amorphous Ta54Hf46 oxide by r2SCAN meta-GGA (remark: a learned potential made the glass) → static dielectric constant 18.8
amorphous Ge₂₀In₁₆Se₆₄ by r²SCAN+rVV10 (remark: a learned potential made the glass) → density 4.756 g/cm³, Young's modulus 22.2 GPa, mean coordination 2.99, mean bond length 2.517 Å, formation energy -0.342 eV/atom
amorphous Al42Si38Hf20 oxynitride with 15% N by r²SCAN with HSE06's shift (remark: a learned potential made the glass) → computed Tauc gap 5.08 eV, refractive index at 633 nm 1.778
amorphous Sb₁₈Ge₁₆P₁₅Te₅₁ by r²SCAN with HSE06's shift (remark: a learned potential made the glass) → refractive index at 1550 nm 4.917
amorphous Ge37As26Ga6S31 by r²SCAN+rVV10 (remark: a learned potential made the glass) → density 4.208 g/cm³, Young's modulus 44.6 GPa, mean coordination 3.19, mean bond length 2.403 Å, formation energy -0.121 eV/atom
amorphous Hf86Al14 oxynitride with 15% N by r²SCAN with HSE06's shift (remark: a learned potential made the glass) → computed Tauc gap 4.36 eV, refractive index at 633 nm 2.177
amorphous As₅₀S₅₀ by r2SCAN meta-GGA (remark: a learned potential made the glass) → static dielectric constant 8.52
amorphous 49.3Ta₂O₅–25.4GeO₂–25.4TiO₂ (mol%) by r2SCAN meta-GGA (remark: a learned potential made the glass) → static dielectric constant 16.9
amorphous Ge₃₃Sb₁₅As₁₄Se₃₈ by r²SCAN with HSE06's shift (remark: a learned potential made the glass) → refractive index at 1550 nm 3.876
amorphous Ge₃₀Sb₁₃As₁₂Te₄₅ by r²SCAN with HSE06's shift (remark: a learned potential made the glass) → refractive index at 1550 nm 4.871
amorphous As47Ge11.5Se36.5S5 by a learned potential → density 4.204 g/cm³, number density 34.21 atoms/nm³, mean coordination 2.715
amorphous 79.3SnO₂–11.7In₂O₃–8.9WO₃ (mol%) by r²SCAN with HSE06's shift (remark: a learned potential made the glass) → computed Tauc gap 2.70 eV, refractive index at 633 nm 2.083